Computed values

With DFT (r2SCAN), we obtain for an O atom (bonded to 1 Ga and 2 Zn; to 1 Ga and 3 Zn without the defect; 1.57 Å from the defect) at an O vacancy holding two H (charge +2; as one H on metal and a hydroxyl; the missing O was bonded to 2 Ga and 1 Zn; nearest metals Ga at 1.9 Å, Ga at 1.9 Å, Ga at 2.9 Å, Zn at 3.0 Å and Zn at 3.3 Å) in gallium zinc oxide (amorphous, 1 Ga per 2 Zn) (remark: not checked against measurements; a learned potential made the glass; without the cell's charged background, about 0.2 eV higher per unit of positive charge; with the core hole its sign may differ) an O 1s binding energy shift in the initial-state approximation, relative to the O mean in the pristine film of 0.35 eV and an O 1s BE shift (initial state only, same atom, defective minus pristine) of 0.45 eV.
Calculations on an O atom (bonded to 2 In and 1 Ga; to 1 In and 2 Ga without the defect; 2.34 Å from the defect) at an O vacancy (charge +2; the missing O was bonded to 2 In and 1 Ga; nearest metals In at 2.3 Å, Ga at 2.7 Å, In at 2.8 Å, Ga at 3.1 Å and Ga at 3.3 Å) in amorphous phase of In-Ga-Zn-O with 1:4:1 cation stoichiometry with DFT (r2SCAN) (remark: not checked against measurements; a learned potential made the glass; without the cell's charged background, about 0.2 eV higher per unit of positive charge; with the core hole its sign may differ) yield an O 1s binding energy shift in the initial-state approximation, relative to the O mean in the pristine film of -0.15 eV and an O 1s BE shift (initial state only, same atom, defective minus pristine) of 0.15 eV.
With DFT (r2SCAN), we obtain for an O atom (bonded to 3 Ga and 1 Zn; 3.04 Å from the defect) at interstitial H (charge +1; as a hydroxyl; nearest metals Ga at 2.4 Å, Ga at 2.4 Å, Zn at 2.6 Å, Zn at 2.7 Å and In at 2.8 Å) in amorphous phase of In-Ga-Zn-O with 1:2:1 cation stoichiometry (remark: not checked against measurements; a learned potential made the glass; without the cell's charged background, about 0.2 eV higher per unit of positive charge; with the core hole its sign may differ) an O 1s binding energy shift in the initial-state approximation, relative to the O mean in the pristine film of 0.74 eV and an O 1s BE shift (initial state only, same atom, defective minus pristine) of 0.15 eV.
Calculations on an O atom (bonded to 1 In, 1 Ga and 1 Zn; 1.54 Å from the defect) at interstitial H (charge -1; as a hydroxyl; nearest metals Zn at 2.3 Å, Zn at 2.4 Å, In at 2.6 Å, Ga at 2.6 Å and Ga at 2.7 Å) in amorphous phase of In-Ga-Zn-O with 2:3:1 cation stoichiometry with DFT (r2SCAN) (remark: not checked against measurements; a learned potential made the glass; metals trap two of the electrons, and in HSE06 such forms are almost never as stable as charge +1; includes a lasting rearrangement of the glass; without the cell's charged background, about 0.2 eV higher per unit of positive charge; with the core hole its sign may differ) yield an O 1s binding energy shift in the initial-state approximation, relative to the O mean in the pristine film of -0.25 eV and an O 1s BE shift (initial state only, same atom, defective minus pristine) of 0.00 eV.
Calculations on an O atom (bonded to 2 In and 2 Zn; 3.72 Å from the defect) at an O vacancy (charge +2; the missing O was bonded to 2 In and 2 Zn; nearest metals In at 2.1 Å, Zn at 2.4 Å, In at 2.6 Å, Zn at 2.8 Å and Zn at 2.8 Å) in amorphous phase of In-Ga-Zn-O with 5:1:3 cation stoichiometry with DFT (r2SCAN) (remark: not checked against measurements; a learned potential made the glass; includes a lasting rearrangement of the glass; without the cell's charged background, about 0.2 eV higher per unit of positive charge; with the core hole its sign may differ) yield an O 1s binding energy shift in the initial-state approximation, relative to the O mean in the pristine film of 0.32 eV and an O 1s BE shift (initial state only, same atom, defective minus pristine) of 0.19 eV.
With DFT (r2SCAN), we obtain for an O atom (neighbours In at 2.13 Å (which has 5 O), In at 2.13 Å (5 O), In at 2.26 Å (6 O), In at 2.27 Å (6 O)) in amorphous In2O3 (defect-free, quenched sample 5) (remark: not checked against measurements; a learned potential made the glass) an O 1s binding energy shift in the initial-state approximation, relative to the O mean in the pristine film of 0.55 eV.
With DFT (r2SCAN), we obtain for an O atom (bonded to 4 Zn; 2.94 Å from the defect) at an O vacancy (charge 0; the missing O was bonded to 2 In and 2 Zn; nearest metals In at 1.7 Å, Zn at 2.1 Å, Zn at 2.4 Å, In at 2.6 Å and Zn at 3.2 Å) in indium zinc oxide (amorphous, 1 In per 2 Zn) (remark: not checked against measurements; a learned potential made the glass; it may ionize in a larger cell; with the core hole its sign may differ) an O 1s binding energy shift in the initial-state approximation, relative to the O mean in the pristine film of -0.01 eV and an O 1s BE shift (initial state only, same atom, defective minus pristine) of 0.19 eV.
With DFT (r2SCAN), we obtain for an O atom (bonded to 2 Ga and 2 Zn; to 2 Ga and 1 Zn without the defect; 2.33 Å from the defect) at an O vacancy holding one H (charge +1; as H on metal; the missing O was bonded to 1 Ga and 3 Zn; nearest metals Ga at 1.8 Å, Zn at 2.0 Å, Zn at 2.5 Å, Zn at 2.7 Å and Ga at 3.2 Å) in amorphous Ga-Zn oxide (Ga:Zn = 1:5) (remark: not checked against measurements; a learned potential made the glass; without the cell's charged background, about 0.2 eV higher per unit of positive charge; with the core hole its sign may differ) an O 1s binding energy shift in the initial-state approximation, relative to the O mean in the pristine film of 0.24 eV and an O 1s BE shift (initial state only, same atom, defective minus pristine) of 0.34 eV.
With DFT (r2SCAN), we obtain for an O atom (neighbours Zn at 1.97 Å (which has 4 O), Zn at 1.98 Å (4 O), In at 2.06 Å (4 O), In at 2.35 Å (6 O)) in amorphous In-Zn oxide (In:Zn = 2:1) (defect-free, quenched sample 5) (remark: not checked against measurements; a learned potential made the glass) an O 1s binding energy shift in the initial-state approximation, relative to the O mean in the pristine film of 0.16 eV.
With DFT (r2SCAN), we obtain for an O atom (bonded to 1 In and 3 Zn; 2.70 Å from the defect) at interstitial H (charge +1; as a hydroxyl; nearest metals Zn at 2.4 Å, Zn at 2.4 Å, Zn at 2.5 Å, In at 2.7 Å and Zn at 2.7 Å) in indium zinc oxide (amorphous, 1 In per 5 Zn) (remark: not checked against measurements; a learned potential made the glass; without the cell's charged background, about 0.2 eV higher per unit of positive charge; with the core hole its sign may differ) an O 1s binding energy shift in the initial-state approximation, relative to the O mean in the pristine film of 0.31 eV and an O 1s BE shift (initial state only, same atom, defective minus pristine) of 0.42 eV.
With DFT (r2SCAN), we obtain for an O atom (neighbours Zn at 1.96 Å (which has 5 O), In at 2.11 Å (6 O), In at 2.13 Å (3 O); 3.06 Å from the defect) at an O vacancy with one H 3.6 Å away (charge -1; as H on metal; the missing O was bonded to 3 In and 1 Zn; the metals nearest to the vacant site are In at 1.7 Å, In at 2.0 Å, In at 2.3 Å, In at 3.5 Å and In at 3.9 Å) in amorphous phase of In-Ga-Zn-O with 10:1:1 cation stoichiometry (remark: not checked against measurements; a learned potential made the glass; it may ionize in a larger cell; metals trap two of the electrons, and in HSE06 such forms are almost never as stable as charge +1; without the cell's charged background, about 0.2 eV higher per unit of positive charge; with the core hole its sign may differ) an O 1s binding energy shift in the initial-state approximation, relative to the O mean in the pristine film of -0.08 eV and an O 1s BE shift (initial state only, same atom, defective minus pristine) of -0.25 eV.
Calculations on an O atom (bonded to 2 Ga and 1 Zn; 1.88 Å from the defect) at interstitial H (charge +1; as a hydroxyl; nearest metals Ga at 2.3 Å, Ga at 2.4 Å, Ga at 2.6 Å, Zn at 2.6 Å and Ga at 3.1 Å) in amorphous Ga-Zn oxide (Ga:Zn = 5:1) with DFT (r2SCAN) (remark: not checked against measurements; a learned potential made the glass; without the cell's charged background, about 0.2 eV higher per unit of positive charge; with the core hole its sign may differ) yield an O 1s binding energy shift in the initial-state approximation, relative to the O mean in the pristine film of 0.37 eV and an O 1s BE shift (initial state only, same atom, defective minus pristine) of 0.32 eV.
With DFT (r2SCAN), we obtain for an O atom (bonded to 4 Zn; 3.91 Å from the defect) at interstitial H (charge -1; as a hydroxyl; nearest metals Ga at 2.5 Å, Zn at 2.6 Å, Zn at 2.6 Å, Zn at 2.9 Å and Ga at 2.9 Å) in amorphous phase of In-Ga-Zn-O with 1:1:4 cation stoichiometry (remark: not checked against measurements; a learned potential made the glass; it may ionize in a larger cell; metals trap two of the electrons, and in HSE06 such forms are almost never as stable as charge +1; without the cell's charged background, about 0.2 eV higher per unit of positive charge; with the core hole its sign may differ) an O 1s binding energy shift in the initial-state approximation, relative to the O mean in the pristine film of -0.38 eV and an O 1s BE shift (initial state only, same atom, defective minus pristine) of -0.16 eV.
Calculations on an O atom (bonded to 2 In and 1 Ga; 2.52 Å from the defect) at an O vacancy holding two H (charge +2; as one H on metal and a hydroxyl; the missing O was bonded to 3 In and 1 Ga; nearest metals In at 2.0 Å, In at 2.2 Å, Ga at 2.4 Å, In at 2.8 Å and In at 3.8 Å) in indium gallium oxide (amorphous, 1 In per 1 Ga) with DFT (r2SCAN) (remark: not checked against measurements; a learned potential made the glass; without the cell's charged background, about 0.2 eV higher per unit of positive charge; with the core hole its sign may differ) yield an O 1s binding energy shift in the initial-state approximation, relative to the O mean in the pristine film of -0.05 eV and an O 1s BE shift (initial state only, same atom, defective minus pristine) of 0.11 eV.
With DFT (r2SCAN), we obtain for an O atom (bonded to 2 Ga and 1 Zn; 2.42 Å from the defect) at interstitial H (charge -1; as H on metal; nearest metals Zn at 1.7 Å, Ga at 1.9 Å, Ga at 2.8 Å, In at 2.8 Å and Zn at 2.9 Å) in amorphous phase of In-Ga-Zn-O with 1:3:6 cation stoichiometry (remark: not checked against measurements; a learned potential made the glass; usually not the lowest form at this charge; without the cell's charged background, about 0.2 eV higher per unit of positive charge; with the core hole its sign may differ) an O 1s binding energy shift in the initial-state approximation, relative to the O mean in the pristine film of 0.13 eV and an O 1s BE shift (initial state only, same atom, defective minus pristine) of -0.29 eV.
Calculations on an O atom (bonded to 1 In and 2 Ga; 3.04 Å from the defect) at interstitial H (charge +1; as a hydroxyl; nearest metals Ga at 2.4 Å, In at 2.6 Å, In at 2.7 Å, In at 3.4 Å and In at 3.6 Å) in indium gallium oxide (amorphous, 3 In per 1 Ga) with DFT (r2SCAN) (remark: not checked against measurements; a learned potential made the glass; without the cell's charged background, about 0.2 eV higher per unit of positive charge; with the core hole its sign may differ) yield an O 1s binding energy shift in the initial-state approximation, relative to the O mean in the pristine film of 0.64 eV and an O 1s BE shift (initial state only, same atom, defective minus pristine) of 0.21 eV.
Calculations on an O atom (of a hydroxyl; neighbours Ga at 1.86 Å (which has 4 O), In at 2.11 Å (6 O); H at 0.986 Å; 0.99 Å from the defect) at interstitial H (charge -1; as a hydroxyl; nearest metals Ga at 2.2 Å, Ga at 2.4 Å, In at 2.7 Å, In at 3.0 Å and Ga at 3.2 Å) in amorphous In-Ga oxide (In:Ga = 1:5) with DFT (r2SCAN) (remark: not checked against measurements; a learned potential made the glass; metals trap two of the electrons, and in HSE06 such forms are almost never as stable as charge +1; includes a lasting rearrangement of the glass; without the cell's charged background, about 0.2 eV higher per unit of positive charge; with the core hole its sign may differ) yield an O 1s binding energy shift in the initial-state approximation, relative to the O mean in the pristine film of 0.10 eV and an O 1s BE shift (initial state only, same atom, defective minus pristine) of -0.47 eV.
With DFT (r2SCAN), we obtain for an O atom (bonded to 3 In and 1 Ga; 3.18 Å from the defect) at an O vacancy holding one H (charge +1; as H on metal; the missing O was bonded to 3 In; nearest metals In at 2.1 Å, In at 2.2 Å, In at 2.9 Å, In at 3.7 Å and In at 3.7 Å) in amorphous In-Ga-Zn oxide (In:Ga:Zn = 4:1:1) (remark: not checked against measurements; a learned potential made the glass; without the cell's charged background, about 0.2 eV higher per unit of positive charge; with the core hole its sign may differ) an O 1s binding energy shift in the initial-state approximation, relative to the O mean in the pristine film of 0.19 eV and an O 1s BE shift (initial state only, same atom, defective minus pristine) of -0.06 eV.
Calculations on an O atom (bonded to 3 In and 1 Zn; 2.69 Å from the defect) at interstitial H (charge -1; as a hydroxyl; nearest metals Zn at 2.6 Å, Ga at 2.7 Å, In at 2.7 Å, In at 2.7 Å and Zn at 3.1 Å) in amorphous phase of In-Ga-Zn-O with 2:1:1 cation stoichiometry with DFT (r2SCAN) (remark: not checked against measurements; a learned potential made the glass; it may ionize in a larger cell; metals trap two of the electrons, and in HSE06 such forms are almost never as stable as charge +1; without the cell's charged background, about 0.2 eV higher per unit of positive charge; with the core hole its sign may differ) yield an O 1s binding energy shift in the initial-state approximation, relative to the O mean in the pristine film of -0.33 eV and an O 1s BE shift (initial state only, same atom, defective minus pristine) of -0.13 eV.
With DFT (r2SCAN), we obtain for an O atom (bonded to 1 In and 3 Zn; 3.43 Å from the defect) at an O vacancy (charge +2; the missing O was bonded to 4 Zn; nearest metals Zn at 2.0 Å, Zn at 2.1 Å, Zn at 2.1 Å, Zn at 2.3 Å and Ga at 3.3 Å) in amorphous phase of In-Ga-Zn-O with 5:1:6 cation stoichiometry (remark: not checked against measurements; a learned potential made the glass; without the cell's charged background, about 0.2 eV higher per unit of positive charge; with the core hole its sign may differ) an O 1s binding energy shift in the initial-state approximation, relative to the O mean in the pristine film of 0.39 eV and an O 1s BE shift (initial state only, same atom, defective minus pristine) of 0.17 eV.
With DFT (r2SCAN), we obtain for an O atom (bonded to 3 Ga; 2.21 Å from the defect) at interstitial H (charge -1; as a hydroxyl; nearest metals Ga at 2.4 Å, Ga at 2.6 Å, Ga at 2.8 Å, Ga at 2.8 Å and Ga at 2.9 Å) in amorphous Ga2O3 (remark: not checked against measurements; a learned potential made the glass; metals trap two of the electrons; without the cell's charged background, about 0.2 eV higher per unit of positive charge; with the core hole its sign may differ) an O 1s binding energy shift in the initial-state approximation, relative to the O mean in the pristine film of 0.49 eV and an O 1s BE shift (initial state only, same atom, defective minus pristine) of 0.07 eV.
With DFT (r2SCAN), we obtain for an O atom (bonded to 2 In and 1 Zn; 3.53 Å from the defect) at an O vacancy (charge 0; the missing O was bonded to 1 Ga and 2 Zn; nearest metals Zn at 1.6 Å, Ga at 1.6 Å, Zn at 2.1 Å, Zn at 3.3 Å and Ga at 3.3 Å) in amorphous In-Ga-Zn oxide (In:Ga:Zn = 1:1:2) (remark: not checked against measurements; a learned potential made the glass; includes a lasting rearrangement of the glass; with the core hole its sign may differ) an O 1s binding energy shift in the initial-state approximation, relative to the O mean in the pristine film of -0.81 eV and an O 1s BE shift (initial state only, same atom, defective minus pristine) of -0.03 eV.
With DFT (r2SCAN), we obtain for an O atom (bonded to 3 In and 1 Zn; 2.96 Å from the defect) at an O vacancy with one H 4.6 Å away (charge +1; as H on metal; the missing O was bonded to 1 In and 3 Zn; the metals nearest to the vacant site are Zn at 1.9 Å, Zn at 2.3 Å, In at 2.6 Å, Zn at 2.9 Å and Ga at 3.2 Å) in a-InGaZnO$_4$ (cooling rate 270 K/ps) (remark: not checked against measurements; a learned potential made the glass; includes a lasting rearrangement of the glass; without the cell's charged background, about 0.2 eV higher per unit of positive charge; with the core hole its sign may differ) an O 1s binding energy shift in the initial-state approximation, relative to the O mean in the pristine film of -0.11 eV and an O 1s BE shift (initial state only, same atom, defective minus pristine) of 0.06 eV.
Calculations on an O atom (bonded to 1 In, 1 Ga and 2 Zn; to 1 In, 1 Ga and 1 Zn without the defect; 3.17 Å from the defect) at an O vacancy holding two H (charge +2; as one H on metal and a hydroxyl; the missing O was bonded to 2 In and 1 Ga; nearest metals Ga at 1.7 Å, In at 2.3 Å, In at 2.9 Å, In at 3.3 Å and Zn at 3.4 Å) in amorphous phase of In-Ga-Zn-O with 3:1:1 cation stoichiometry with DFT (r2SCAN) (remark: not checked against measurements; a learned potential made the glass; includes a lasting rearrangement of the glass; without the cell's charged background, about 0.2 eV higher per unit of positive charge; with the core hole its sign may differ) yield an O 1s binding energy shift in the initial-state approximation, relative to the O mean in the pristine film of -0.44 eV and an O 1s BE shift (initial state only, same atom, defective minus pristine) of 0.12 eV.